Simulation summary

the gas-phase ion-pair formation e⁻ + SiH2Et2 → SiHEt2⁺ + H⁻ + e⁻ by r²SCAN-D4//ωB97X-D3(BJ) (remark: not checked against measurements) → thermodynamic threshold energy at 0 K 9.67 eV
O–Sr pair (neutral atoms, isolated), lowest electronic state found, classical scattering by the repulsive part of the potential, by centre-of-mass energy by scalar-relativistic r²SCAN (remark: not checked against measurements) → momentum-transfer cross section at 100 eV 2.61 Å², momentum-transfer cross section at 300 eV 1.60 Å², momentum-transfer cross section at 1000 eV 0.770 Å², momentum-transfer cross section at 3000 eV 0.341 Å²
hydroxylated α-Al2O3(0001) (15.3 bridging OH/nm²), Si atom (bonded to 4 F, and to O of the surface) of intact adsorbed SiF4, coverage 0.73 per nm² by r²SCAN on r²SCAN+rVV10 geometries (remark: a bond of the surface opens) → ground-state Bader charge of Si 3.27 e, Bader atomic charge q(Si) in the core-hole final state, hole charge counted 3.55 e, Bader electrons gained by the adsorbate upon core-hole creation (overestimates the charge transfer) 0.25
amorphous indium-gallium oxide (1:2 In:Ga), O atom (bonded to 2 In and 1 Ga; 3.72 Å from the defect) at interstitial H (charge +1; as a hydroxyl; nearest metals Ga at 2.5 Å, In at 2.6 Å, In at 2.6 Å, In at 2.9 Å and In at 2.9 Å) by HSE06 on r²SCAN geometries (remark: such values missed their lab check; a learned potential made the glass; includes a lasting rearrangement of the glass) → ¹⁷O quadrupole coupling C_Q (eQV_zz/h) 4.29 MHz
Si(100)-(2×1), with one H on each dimer atom, N atom (in C2H6N; bonded to 2 C, and to Si of the surface) of reacted Sn(NMe2)4 (split into C6H18N3Sn (on Si) and C2H6N (on Si)), coverage 0.85 per nm² by r²SCAN on r²SCAN+rVV10 geometries (remark: other products may be lower) → ground-state Bader charge of N -1.54 e, Bader atomic charge q(N) in the core-hole final state, hole charge counted -1.34 e, Bader electrons gained by the adsorbate upon core-hole creation (overestimates the charge transfer) 0.19
NbBr4 adsorbed on the Si-terminated NbSi2(10-12) surface by rev-vdW-DF2 → change in zero-point vibrational energy (ZPVE) upon adsorption 0.02 eV, net charge of the adsorbed species by Bader analysis -1.02 e, change in work function due to adsorption of one adsorbate per 1.53 nm² 0.15 eV, wavenumber of the stiffest harmonic adsorbate mode 201 1/cm
C-doped Si3Ge (P-4m2, 0.694% of Si sites substituted, 2.5×10²⁰ cm⁻³), ordered alloy, periodic array of neutral dopants, site beside 4 Si, at the undoped r2SCAN lattice, site symmetry -42m, no spin-orbit coupling by r2SCAN meta-GGA (remark: not checked against measurements; another form is close in energy, and other methods may prefer it) → impurity scattering potential for electrons (rms matrix element times cell volume) at q = 0.38 Å⁻¹ and 0.18 eV from the conduction band edge 33 eV Å³
SnF4(001), reaction Sn(NMe2)* + F* + Ga(NMe2)3(g) → Sn(NMe2)2* + GaF(NMe2)2(g) at a top Sn atom (originally bonded to 6 F), 1.65 nm² cell by HSE06-D3(BJ)//r²SCAN+rVV10 (remark: not checked against measurements; a state may be metastable) → ΔE of ligand uptake -0.21 eV
product complex (PC) for the ligand exchange NbF5(g) + Al(CH3)3(g) → Nb(CH3)F4(g) + Al(CH3)2F(g), singlet by ωB97X-D3(BJ) → Al–F separation for the bond created by the reaction 1.82 angstrom, Mayer bond order of the new Al–F bond made by the reaction 0.56
antipolar orthorhombic (Pbca) Hf0.5Zr0.5O2 with Ge on 6.25% of the cation sites, clamped to the polar phase's (111) plane at +3% biaxial strain, in its own lowest orientation, one quasi-random Hf15Zr15Ge2O64 cell by r2SCAN meta-GGA (remark: not checked against measurements) → energy difference ΔE w.r.t. the monoclinic (m) film 84.7 meV per formula unit
baddeleyite-type hafnium(IV) oxide, complex of a La substitutional on Hf and a vacancy on the O sublattice, on the O site with 3 Hf neighbours at a mean 2.08 Å, net spin 0 μB at charge +1 and 1 μB at charge 0 by HSE06 hybrid DFT (remark: such values missed their lab check) → Franck–Condon shift dFC in charge state +1, from the geometry of charge state 0 1.22 eV, electron–phonon coupling strength (Huang–Rhys factor) in charge state +1, from the geometry of charge state 0 40, 1D effective phonon energy ħΩ, charge +1, +1/0 CCD 26 meV, Franck–Condon shift dFC in charge state 0, from the geometry of charge state +1 1.27 eV, electron–phonon coupling strength (Huang–Rhys factor) in charge state 0, from the geometry of charge state +1 38, 1D effective phonon energy ħΩ, charge 0, +1/0 CCD 29 meV
amorphous In-Ga-Zn oxide (In:Ga:Zn = 1:1:4), O atom (bonded to 1 In, 1 Ga and 2 Zn; 3.24 Å from the defect) at interstitial H (charge +1; as a hydroxyl; nearest metals Zn at 2.3 Å, Ga at 2.4 Å, Ga at 2.7 Å, Zn at 2.8 Å and Zn at 3.2 Å) by HSE06 on r²SCAN geometries (remark: such values missed their lab check; a learned potential made the glass; includes a lasting rearrangement of the glass) → ¹⁷O quadrupole coupling C_Q (eQV_zz/h) 2.28 MHz
transition state for MoCl5 + C6H5OH → Mo(OC6H5)Cl4 + HCl in the gas phase, doublet path; second reactant: a molecular model of a phenolic hydroxyl; surface modeled: an oxidised carbon mask, or a resist by ωB97X-D3(BJ) → imaginary frequency magnitude 839 1/cm, Hirshfeld partial charge summed over the first reactant's atoms -0.04 e, net spin population (α − β) on the first reactant moiety 1.01
CHCHCCHCHC* → CCHCHC* + C2H2* on Co(0001) by harmonic transition-state theory on RPBE//rev-vdW-DF2 → log₁₀ of the forward rate constant kf (s⁻¹) at 200 °C 4.1, log₁₀ of the forward rate constant kf (s⁻¹) at 300 °C 5.6, log₁₀ of the forward rate constant kf (s⁻¹) at 400 °C 6.8, log₁₀(k_−1/s⁻¹), reverse step, per site with θ = 1 for each reacting adsorbate, T = 300 °C 2.8
gas-phase reaction SiCpH3 → SiH3 + Cp by PBE0-D3(BJ) (remark: not checked against measurements) → ΔH_diss(298 K) of the bond 286.5 kJ mol⁻¹, reaction entropy ΔSr (298 K, 1 bar) 175 J/(mol K)
polar AbA BcB configuration of parallel bilayer WS2, at -4% biaxial strain, sites lettered from the bottom, anions in capitals by r²SCAN+rVV10 (remark: not checked against measurements) → VBM at K relative to the vacuum level above -5.794 eV, layer 1 character of the valence-band maximum (bottom layer = 1) 0.00 %, layer 2 character of the valence-band maximum (bottom layer = 1) 100 %, EC − E_vac,top at 0.51 of the Γ→K path -4.049 eV, proportion of the conduction-band-edge state localised in layer 1 from the bottom 56 %, proportion of the conduction-band-edge state localised in layer 2 from the bottom 44 %
pristine C54 TiSi2(001), O atom (bonded to Si and Ti of the surface) of adsorbed atomic O, coverage 0.64 per nm² by RPBE ΔSCF on r²SCAN+rVV10 geometries (remark: its lab check passed, but had no case like this; the thin slab distorts; the surface is metastable, as it has a lower form) → O 1s core-electron binding energy (CEBE) from EF on a scale anchored to one measured line 529.88 eV
the gas-phase reaction [InH3]2 → 2 InH3 by ωB97M-V//PBE0-D3(BJ) (remark: not checked against measurements) → dissociation enthalpy at 298 K 91.5 kJ mol⁻¹, Gibbs energy change on reaction at 298 K and 1 bar 51 kJ mol⁻¹, Gibbs energy change on reaction at 500 K and 1 bar 23 kJ mol⁻¹, Gibbs energy change on reaction at 700 K and 1 bar -4 kJ mol⁻¹
α-cristobalite SiO2(101) slab bearing 4.9 single silanols (≡Si-OH) per square nanometer of surface, band of the antisymmetric C-H stretch of CH3 bonded to N (the higher in wavenumber of 2 such; 6 modes per cell) at the reacting site after the step O-H* + SiMe2(NMe2)2 → O-SiMe(NMe2)2* + CH4, 1.6 nm² cell by rev-vdW-DF2 (remark: not checked against measurements; the product may have lower forms) → integrated IR absorption intensity per cell, polarised along the surface normal 26 km/mol
Cu–Ir pair (neutral atoms, isolated), lowest electronic state found, classical scattering by the repulsive part of the potential, by centre-of-mass energy by scalar-relativistic MP2 (remark: not checked against measurements) → momentum-transfer cross section at 100 eV 4.24 Å²
hydrogenated amorphous silicon carbon nitride (SiCN:H) with 39 at.% H (model composition Si36N22C28H54), reaction Si-CH3 + CH3OH → Si-OCH3 + CH4 of one molecule with one Si-CH3 bond, mean over 3 typical bonds by r²SCAN on r²SCAN+rVV10 geometries (remark: the same calculation in r2SCAN+rVV10 missed its lab check on reaction energies; the glass is a bond-switching model) → reaction energy (relative to the gas-phase molecule and pristine glass, by-product in the gas phase, negative if exothermic) -1.28 eV
wurtzite Al0.67Sc0.33N with Zn on 8.33% of the cation sites and Si on 8.33% of the cation sites, stress-free, one quasi-random Al24Sc16Si4Zn4N48 cell by DFT-LDA (remark: the same calculation in r2SCAN+rVV10 missed its lab check) → thickness-mode electromechanical coupling coefficient kt² 25.8 %
cubic diamond (carbon), As interstitial, charge +1, 2 unpaired electrons, no free-carrier scattering, 1e20 defects/cm³ by PBEsol (partly with r²SCAN force constants) + T-matrix and Boltzmann transport (remark: the same calculation in r2SCAN missed its lab check on dopants that give free carriers; leaves out scattering by the defect's spin or reorientation; from a small supercell, whose images affect the defect strongly) → LTC at 300 K with the defect modelled as massless and altering only the interatomic force constants 542 W m⁻¹ K⁻¹
cyclo[C(C(CH2)(CH3))CH(O)CHC(CH2)CHCH](ads) → cyclo[C(C(CH2)2)CH(O)CHC(CH2)CHCH](ads) + H(ads) on Ru(0001) by harmonic transition-state theory on optB88-vdW//rev-vdW-DF2 (remark: the same calculation in rev-vdW-DF2 missed its lab check on barriers) → log₁₀ of the forward rate constant kf (s⁻¹) at 200 °C 12.3, log₁₀ of the forward rate constant kf (s⁻¹) at 300 °C 12.4, log₁₀ of the forward rate constant kf (s⁻¹) at 400 °C 12.5, log₁₀(k_−1/s⁻¹), reverse step, per site with θ = 1 for each reacting adsorbate, T = 300 °C 6.6
gas-phase reaction HfI4 + NH3 → HfI3(NH2) + HI by r²SCAN-D4//PBE0-D3(BJ) (remark: not checked against measurements; the saddle lies below the separated products; the barrier from the reactants' complex may be much higher) → apparent enthalpy barrier of the single step at 298 K, relative to infinitely separated reactants 53.7 kJ mol⁻¹
clean GaN(10-10), band of the antisymmetric Ga-N stretch of NH bonded to three Ga (mixed with the skeletal bend at NH bonded to three Ga; 2 modes per cell) at the reacting site after the step H2O(g) → OH* + H* (at two bonded surface atoms (bare Ga and bare N)), 1.3 nm² cell by DFT (PBEsol) (remark: not checked against measurements; the product may have lower forms; less sure, as it couples to atoms that were held) → integrated IR absorption intensity per cell, polarised along the surface normal 0.4 km/mol
aqueous [Ag(C3H2O4)(H2O)]⁻, T-shaped, singlet, ligand bound by 2 carboxyl O; ligand, in any protonation state: malonate by ωB97M-V/SMD//B3LYP-D4 with 12 explicit outer waters → total charge on the outer waters from IAO population analysis -0.36 e
gas-phase reaction AlMe3 + NH3 → AlMe2(NH2) + CH4 by ωB97M(2)//PBE0-D3(BJ) (remark: not checked against measurements) → ΔH_rxn at 298 K -103.0 kJ mol⁻¹
the gas-phase dissociation Si(tBu)F2 → Si(tBu)F + F by r²SCAN-D4//ωB97X-D3(BJ) (remark: not checked against measurements) → ΔE_diss(0 K) 5.52 eV
ML HfSe2/ML Ga2Se3 vdW heterostructure (Ga2Se3 in the polar α-In2Se3 phase), 1×1 on 1×1 cells, the polar layer strained to fit, as the polar layer's dipole switches from away from HfSe2 to toward it by rev-vdW-DF2 with spin-orbit coupling (remark: not checked against measurements; rough, as the gap is nearly or fully closed) → valence-band offset shift Δ[Ev(HfSe2) − Ev(polar layer)] -0.769 eV, CBO change (HfSe2 minus polar layer) -0.688 eV, atom-averaged electrostatic potential shift, HfSe2 minus polar layer 0.796 V
H2SO4-mediated Sn–O bond scission in the SnO2 model cluster Sn(OH)3-OSn(OH)3 in water, 3 further explicit waters, etchant at 1 mol/L, its parts already together, a path on which the metal first binds the new group by ωB97M-V/C-PCM//B3LYP-D4 (remark: this method missed its lab check; in ωB97M-V/SMD it lies below a neighboring minimum, so is no barrier from that side; includes the metal's uptake of water; the metal may hold too few waters; forms with a further bridge, which can be much lower, were left out) → G(TS2) − G(separated reactants) for H transfer at 25 °C -105.1 kJ mol⁻¹
Cl in place of one Ni atom 4.2 Å below the Al/Ni-terminated NiAl(110) surface by BEEF-vdW on rescaled rev-vdW-DF2 geometries (remark: the same calculation in rev-vdW-DF2 missed its lab check on pure metals) → energy to replace nickel with chlorine, using ferromagnetic solid nickel and gas-phase HCl minus ½ H2 as reservoirs 4.37 eV